Simulation summary

1. LiPd₂Sn intermetallic (space group Fm-3m): DFT-r2SCAN colour parameter L* 79, a* (CIELAB colour) 8, b* (CIELAB color) 22, CIELAB chroma 24
2. AuAsSe (space group Cm): r2SCAN+rVV10 colour parameter L* 75, a* (CIELAB colour) 0.00, b* (CIELAB color) 0.00, CIELAB chroma 1